Calculated properties

[vdW-DF-C09] LaH₂I in R3̄m, No. 166: volume = 20.0 Å³ per atom
[HSE06 hybrid DFT] Zr2TiAu in P4/mmm, +0.8% biaxial strain in the (100) plane (remark: doubtful): mean Fermi velocity = 2.978 10⁵ m/s
[DFT (PBEsol)] Cd₂Zn₄Se₃Te₃ in P3m1, No. 156: shear modulus (Hill average) = 20.28 GPa, Young's modulus (Hill average) = 53.79 GPa, elastic constant C11 = 81.33 GPa, elastic constant C12 = 36.97 GPa, elastic constant C13 = 33.61 GPa, elastic constant C33 = 94.15 GPa
[HSE06+BSE] ilmenite-type ZnTiO₃ in R3̄, No. 148, +2.25% strain along [0001], no Poisson relaxation: binding energy of the lowest direct exciton = 0.415 eV, energy of the lowest bright exciton = 4.371 eV, refractive index at 589 nm with excitons = 2.397
[DFT-LDA] AgGa2S3I in Cm: lowest optical phonon at the zone centre (negative if imaginary) = 26.66 cm⁻¹
[r2SCAN meta-GGA] PbSiGe₂ in C2/m, No. 12, same cell size and shape as SnSiGe₂: lowest optical phonon at the zone centre (negative if imaginary) = 29.67 cm⁻¹
[rVV10] MgS in C2/m, No. 12: lattice constant a = 7.219 Å, lattice constant b = 4.163 Å, lattice constant c = 6.802 Å, density = 1.962 g/cm³, mean distance to the nearest neighbour = 2.437 Å, mean distance from S to its 4 nearest neighbours = 2.477 Å [experiment: MgS (cubic, Fm-3m): density = 2.68 g/cm³ (298 K)]
[DFT (PBEsol)] Li4SrSb2 in R-3m: mean electron effective mass = 0.35 electron masses
[PET-OMat-S (machine-learned potential)] CdHg₂STe₂ in P3m1, No. 156: elastic constant C44 = 12.31 GPa, Poisson's ratio (Hill average) = 0.337, longitudinal speed of sound in a polycrystal = 2.897 km/s, transverse speed of sound in a polycrystal = 1.436 km/s, elastic Debye temperature = 149.3 K
[DFT (PBEsol)] In₃Ga₃Sb₂P₄ in Cm, No. 8, -0.8% biaxial strain parallel to (001): lowest optical phonon at the zone centre (negative if imaginary) = 27.29 cm⁻¹
[HSE06+BSE] CaO₂ in Pna2₁, No. 33, -3% biaxial strain parallel to (001): binding energy of the lowest direct exciton = 2.518 eV, energy of the lowest bright exciton = 5.115 eV, refractive index at 589 nm with excitons = 1.879 [experiment: unstrained CaO2 (tetragonal, I4/mmm): refractive index = 1.895 (at 589 nm)]
[DFT (PBEsol)] Sn₅SSe₂Te₂ in R3m, No. 160, same cell size and shape as Pb₅SSe₂Te₂: mean distance to the nearest neighbour = 2.978 Å, mean distance from the Sn site to its 6 nearest neighbours = 3.105 Å